Within r2SCAN, the vacancy–Hf complex (V_Ge–Hf_Ge) in quartz-type GeO₂ (charge state 0) is found to have a Bader charge on a single O atom at 4.4 Å from the defect centre of -1.26 e and a Bader charge on a single Ge atom at 5.1 Å from the defect centre of 2.49 e.

One impact of a neutral 75 eV Ar atom on chlorine-terminated silicon (100) in the 2×1 reconstruction (one Cl at each end of every dimer) (incidence angle 0° from the normal, aiming point displaced 0.1 Å from the centre of the widest gap between the outermost atoms, closest approach of the incident line 1.90 Å to Si 1.2 Å down and 0.15 Å to Si 2.5 Å down from the top, substrate temperature 0 K, depths taken below the uppermost host atom, with negative values above it) was studied in r2SCAN molecular dynamics (remark: one trajectory, not a mean), where its kinetic energy (KE) of the substrate atoms at a simulation time of 0.7 fs equals 0.00 eV, its kinetic energy (KE) of the substrate atoms at a simulation time of 4.1 fs equals 0.00 eV, its kinetic energy (KE) of the substrate atoms at a simulation time of 7.5 fs equals 0.00 eV, its kinetic energy (KE) of the substrate atoms at a simulation time of 10.9 fs equals 0.01 eV, its kinetic energy (KE) of the substrate atoms at a simulation time of 14.4 fs equals 0.04 eV and its kinetic energy (KE) of the substrate atoms at a simulation time of 17.8 fs equals 0.09 eV.

Sb on Sn's site next to Zn on Sn's site in rutile SnO2 [P42/mnm] (in its lowest form at each charge) was studied in HSEsol (remark: the supercell may bias an open shell's anisotropy; not checked against measurements), where its lowest eigenvalue of the elastic dipole tensor in charge state 0 (positive for lattice expansion) equals -6.0 eV, its second-largest principal component of the elastic dipole tensor for charge state 0 (positive if the defect expands the lattice) equals -3.9 eV and its P1 in the 0 charge state (elastic dipole principal values ordered P1 ≥ P2 ≥ P3, positive for dilatation of the crystal) equals 3.3 eV.

Within HSE06, Ba-site Bi (Bi_Ba) in rhombohedral BaTiO₃ [R3m, rhombohedral] (remark: spin-orbit coupling matters here, and is left out; the host's gap is unsure) is found to have an E(+1/0) - E_VBM of 3.37 eV and an E_CBM - E(+1/0) of 0.79 eV.

Within RPBE + harmonic transition-state theory on rescaled r2SCAN geometries and vibrations, diffusion of interstitial F in Si3 Ti5 [P6₃/mcm, hexagonal] (along the [001] axis of maximum diffusivity) (remark: not checked against measurements) is found to have a log₁₀[D(100 °C)/(m² s⁻¹)] of -28.0, a log₁₀[D(400 °C)/(m² s⁻¹)] of -18.5, a log₁₀[D(800 °C)/(m² s⁻¹)] of -14.1, an activation energy for diffusion from the Arrhenius slope at 400 °C of 1.58 eV and a base-10 logarithm of the Arrhenius prefactor for diffusion in m²/s at 400 °C of -6.7.

Within LAK on r2SCAN geometries, ZnSe (F-43m) with Al on 1.56% of the Zn sites (3.4×10²⁰ cm⁻³) (periodic array of neutral dopants, at the undoped r2SCAN lattice, no spin-orbit coupling) (remark: not checked against measurements) is found to have a ΔEV on doping (host-core aligned) of -0.025 eV, an unfolded spectral weight of the valence band maximum of 97 %, an Al contribution to the valence band maximum of 0.0 %, a shift of the conduction band minimum on doping, referenced to the host atomic cores of -0.036 eV, a spectral weight retained by the conduction band edge of 99 % and an aluminum character of the conduction band edge of 1.2 %.

Within HSE06 on r2SCAN geometries, an O atom (bonded to 2 In, 1 Ga and 1 Zn; to 1 In, 1 Ga and 1 Zn without the defect; 2.88 Å from the defect) at an O vacancy (charge 0; the missing O was bonded to 1 In, 1 Ga and 2 Zn; nearest metals Ga at 1.6 Å, In at 1.6 Å, Zn at 2.7 Å, Zn at 2.9 Å and Ga at 3.1 Å) in amorphous In-Ga-Zn oxide (In:Ga:Zn = 1:1:2) (remark: such values missed their lab check; a learned potential made the glass) is found to have a C_Q(¹⁷O) of 1.93 MHz.

A Si atom (bonded to 2 Si at 2.36 to 2.50 Å and 1 Ge at 2.40 Å; 2.0 Å from the defect's centre; 3.5 Å into the Si0.5Ge0.5 from the interface) at a Si vacancy (charge 0; 4.9 Å into the Si0.5Ge0.5 from the interface) in a stack of pseudomorphic Si0.5Ge0.5 on Si(001) was studied in r2SCAN ΔSCF on HSE06 geometries (remark: atoms' shifts narrowly missed their lab check; one small model of the interface; the frozen core made Si's shifts 12% too large in test molecules), where its ΔBE (Si 2p, same atom, with defect minus without) equals 0.07 eV.